Calculated properties

Calculations on Ni5GeS2 (I4/mmm) with PBEsol+DMFT yield a largest local d moment surviving at long times in the paramagnet of 0.099 μ_B and a largest instantaneous d-electron local moment of 1.036 μ_B.
With PBEsol+DMFT, we obtain for NiAuTe4 (P2/m) a largest local d moment surviving at long times in the paramagnet of 0.162 μ_B, a largest instantaneous d-electron local moment of 1.032 μ_B and a quasiparticle mass enhancement of 1.167.